Task: estimate the r2SCAN meta-GGA result for Cr2 Ta5 (space group C2/m, No. 12).
Answer: average of the 8 shortest interatomic distances from the Cr site 2.690 Å

Task: estimate the r2SCAN meta-GGA result for Cr1 Nb6 (space group C2/m, No. 12).
Answer: average of the 8 shortest interatomic distances from the Cr site 2.719 Å

Q: What does r2SCAN meta-GGA give for As3 Cr1 Mo1 P1 (space group Cm, No. 8)?
A: The average of the 8 shortest interatomic distances from the Cr site is 2.534 Å.